[r2SCAN+rVV10] otherwise Br-saturated Si(001)(2×1), reaction SiH2Cl2(g) → SiH2Cl* + Cl* (dissociative adsorption) at the two atoms of one dimer (bare Si and bare Si), 2.36 nm² surface cell: length of the new Si-Si bond in the product = 2.37 Å, length of the new Cl-Si bond in the product = 2.06 Å